Computed values

Q: What does mBJ give for Cd substituting for Na in NaSi2N3 (Cmc21) (25% Cd) (remark: doubtful: the moment doesn't fit the electron count, so bands are partly filled on this k-mesh)?
A: The net spin magnetisation per cell is 0.526 μ_B and the max. atomic spin moment m$_{s}$ is 0.191 μ_B.

Q: What does DFT (PBEsol) give for neutral $\mathrm{V_{Al}}$ in α-AlLiO$_{2}$ (R$\bar{3}$m) (52-atom cell)?
A: The net spin magnetisation per cell is 3 μ_B and the max. atomic spin moment m$_{s}$ is 0.318 μ_B.

Task: estimate the DFT (r2SCAN) result for P substituting for O (next to 1 W) in WO3 (P4/nmm) (under -0.8% of biaxial strain in the (001) plane, 1 in 24) (remark: doubtful: the moment doesn't fit the electron count, so bands are partly filled on this k-mesh).
Answer: net spin magnetisation per cell 1.222 μ_B and max. atomic spin moment m$_{s}$ 0.425 μ_B

Q: What does DFT (PBE) give for neutral $\mathrm{V_{In}}$ (site 1 of 2) in ordered In$_{0.5}$Ga$_{0.5}$N (P3m1) (32-atom cell) (remark: doubtful: the moment doesn't fit the electron count, so bands are partly filled on this k-mesh)?
A: The net spin magnetisation per cell is 2.349 μ_B and the max. atomic spin moment m$_{s}$ is 0.231 μ_B.

Task: estimate the revTPSS result for a neutral Hf vacancy in HfSnSSe3 (P3m1) (24-atom cell) (remark: doubtful: the moment doesn't fit the electron count, so bands are partly filled on this k-mesh).
Answer: net spin magnetisation per cell 0.556 μ_B and max. atomic spin moment m$_{s}$ 0.087 μ_B

Q: What does BLYP give for Pb substituting for In in InBN2 (P-4m2) (1 in 8) (remark: doubtful)?
A: The net spin magnetisation per cell is 0.952 μ_B.

Q: What does DFT (PBE) give for Cu substituting for Zn in CdHgZnS3 (P3m1) (under +2% of biaxial strain in the (0001) plane (on the ordered crystal's own axes), 1 in 4) (remark: doubtful)?
A: The net spin magnetisation per cell is 0.445 μ_B and the max. atomic spin moment m$_{s}$ is 0.161 μ_B.

Task: estimate the AM05 result for a neutral W vacancy in 2H-WSe2 (P63/mmc) (24-atom cell) (remark: doubtful: the moment doesn't fit the electron count, so bands are partly filled on this k-mesh).
Answer: net spin magnetisation per cell 0.751 μ_B and max. atomic spin moment m$_{s}$ 0.079 μ_B

Q: What does DFT (LDA) give for Te substituting for I (4-fold site) in CsI3 (Pnma) (4.17% Te)?
A: The net spin magnetisation per cell is 1 μ_B and the max. atomic spin moment m$_{s}$ is 0.208 μ_B.

Q: What does DFT (PBEsol) give for $\mathrm{Ga_{Zn}}$ in ordered Mg$_{0.8}$Zn$_{0.2}$O (R$\bar{3}$m) (1 in 4) (remark: doubtful)?
A: The net spin magnetisation per cell is 0.125 μ_B and the max. atomic spin moment m$_{s}$ is 0.044 μ_B.

Task: estimate the DFT (LDA) result for neutral $\mathrm{Te_{In}}$ in ordered In$_{0.5}$Ga$_{0.5}$Se$_{0.5}$Te$_{0.5}$ (R3m) (under +1% of biaxial strain in the (0001) plane (on the ordered crystal's own axes), 28-atom cell) (remark: doubtful).
Answer: net spin magnetisation per cell 0.185 μ_B and max. atomic spin moment m$_{s}$ 0.056 μ_B

Task: estimate the DFT (PBEsol) result for neutral $\mathrm{V_{Li}}$ (site 2 of 2) in hexagonal LiO (32-atom cell).
Answer: net spin magnetisation per cell 1 μ_B and max. atomic spin moment m$_{s}$ 0.108 μ_B

Task: estimate the DFT (PBE) result for neutral $\mathrm{V_{Bi}}$ in AlBiSc$_{2}$O$_{6}$ (R3) (40-atom cell).
Answer: net spin magnetisation per cell 1 μ_B and max. atomic spin moment m$_{s}$ 0.144 μ_B

Q: What does DFT (r2SCAN) give for $\mathrm{F_{O}}$ (site 8 of 10) in ordered Ta$_{1.5}$Nb$_{0.5}$O$_{5}$ (Pm) (10% F) (remark: doubtful: the moment doesn't fit the electron count, so bands are partly filled on this k-mesh)?
A: The net spin magnetisation per cell is 0.626 μ_B and the max. atomic spin moment m$_{s}$ is 0.262 μ_B.

Task: estimate the DFT (LDA) result for Sb substituting for Se (site 2 of 8) in Hf5S2Se8 (P3m1) (12.5% Sb) (remark: doubtful).
Answer: net spin magnetisation per cell 0.225 μ_B and max. atomic spin moment m$_{s}$ 0.053 μ_B

Q: What does optB88-vdW give for neutral $\mathrm{V_{Si}}$ (site 4 of 5) in ordered Ge$_{0.5}$Si$_{2.5}$N$_{4}$ (Pm) (28-atom cell)?
A: The net spin magnetisation per cell is 3.982 μ_B and the max. atomic spin moment m$_{s}$ is 0.619 μ_B.

Task: estimate the MS2 result for $\mathrm{Sb_{Si}}$ in SiSSe (P3m1) (1 in 9) (remark: doubtful).
Answer: net spin magnetisation per cell 0.482 μ_B and max. atomic spin moment m$_{s}$ 0.056 μ_B

Q: What does mBJ give for $\mathrm{Ga_{Ge}}$ (site 1 of 3) in ordered Ge$_{0.75}$Si$_{0.25}$O$_{2}$ (Pmmm) (1 in 9) (remark: doubtful: the moment doesn't fit the electron count, so bands are partly filled on this k-mesh)?
A: The net spin magnetisation per cell is 0.889 μ_B and the max. atomic spin moment m$_{s}$ is 0.058 μ_B.

Task: estimate the hybrid DFT (HSE06) result for neutral $\mathrm{V_{Si}}$ (next to 1 Si and 3 Sn) in ordered Sn$_{0.25}$Si$_{0.75}$ (P3m1) (36-atom cell) (remark: doubtful).
Answer: net spin magnetisation per cell 0.000 μ_B

Q: What does DFT (PBEsol) give for neutral $\mathrm{V_{Ge}}$ (site 1 of 2) in ordered Ge$_{0.5}$Si$_{0.5}$O$_{2}$ (Pmmm) (36-atom cell) (remark: doubtful: the moment doesn't fit the electron count, so bands are partly filled on this k-mesh)?
A: The net spin magnetisation per cell is 3.373 μ_B and the max. atomic spin moment m$_{s}$ is 0.366 μ_B.

Q: What does DFT (r2SCAN) give for neutral $\mathrm{V_{Si}}$ (site 1 of 2) in GeSi$_{2}$N$_{4}$ (Cc) (28-atom cell)?
A: The net spin magnetisation per cell is 4 μ_B and the max. atomic spin moment m$_{s}$ is 0.528 μ_B.

Task: estimate the DFT (LDA) result for neutral $\mathrm{As_{i}}$ in Al$_{2}$Ga$_{4}$As$_{5}$Sb (P3m1) (36-atom cell) (remark: doubtful).
Answer: net spin magnetisation per cell 0.147 μ_B and max. atomic spin moment m$_{s}$ 0.078 μ_B

Task: estimate the DFT (PBEsol) result for $\mathrm{O_{F}}$ in CaF$_{2}$ (Fm$\bar{3}$m) (1 in 16).
Answer: net spin magnetisation per cell 1 μ_B and max. atomic spin moment m$_{s}$ 0.792 μ_B

Task: estimate the DFT (LDA) result for $\mathrm{Pb_{Al}}$ in AlBN$_{2}$ (P$\bar{4}$m2) (1 in 8).
Answer: net spin magnetisation per cell 0.995 μ_B and max. atomic spin moment m$_{s}$ 0.129 μ_B

Task: estimate the PBE+D3 result for $\mathrm{P_{S}}$ in SbSBr (Pnma) (1 in 8) (remark: doubtful: the moment doesn't fit the electron count, so bands are partly filled on this k-mesh).
Answer: net spin magnetisation per cell 0.845 μ_B and max. atomic spin moment m$_{s}$ 0.283 μ_B

Task: estimate the r2SCAN+D3(BJ) result for $\mathrm{C_{N}}$ (site 2 of 6) in AlScGa$_{4}$N$_{6}$ (Cm) (1 in 18).
Answer: net spin magnetisation per cell 1 μ_B and max. atomic spin moment m$_{s}$ 0.453 μ_B

Task: estimate the DFT (r2SCAN) result for $\mathrm{In_{Ge}}$ in GeS$_{2}$ (Ibam) (under -2.4% of biaxial strain in the (001) plane, 1 in 12).
Answer: net spin magnetisation per cell 0.919 μ_B and max. atomic spin moment m$_{s}$ 0.090 μ_B

Q: What does r2SCAN+D4 give for neutral $\mathrm{Se_{Ga}}$ (site 2 of 2) in defect chalcopyrite Ga$_{2}$HgSe$_{4}$ (I$\bar{4}$) (35-atom cell)?
A: The net spin magnetisation per cell is 1 μ_B.

Task: estimate the PW91 result for neutral $\mathrm{V_{Ga}}$ (site 3 of 3) in ordered Ga$_{1.5}$Al$_{0.5}$O$_{3}$ (R3) (40-atom cell).
Answer: net spin magnetisation per cell 3 μ_B and max. atomic spin moment m$_{s}$ 0.282 μ_B

Q: What does PBE+D3 give for neutral $\mathrm{V_{Cd}}$ in H$_{2}$CdO$_{2}$ (P$\bar{3}$m1) (30-atom cell)?
A: The net spin magnetisation per cell is 2 μ_B and the max. atomic spin moment m$_{s}$ is 0.278 μ_B.

Task: estimate the DFT (PBE) result for Cr substituting for Ge in SnGeO4 (Cmmm) (1 in 4).
Answer: net spin magnetisation per cell 2 μ_B and max. atomic spin moment m$_{s}$ 1.970 μ_B

Task: estimate the DFT (LDA) result for $\mathrm{Ge_{Al}}$ (site 3 of 6) in ordered AlP$_{0.5}$As$_{0.5}$ (P3m1) (1 in 24) (remark: doubtful: the moment doesn't fit the electron count, so bands are partly filled on this k-mesh).
Answer: net spin magnetisation per cell 0.555 μ_B and max. atomic spin moment m$_{s}$ 0.097 μ_B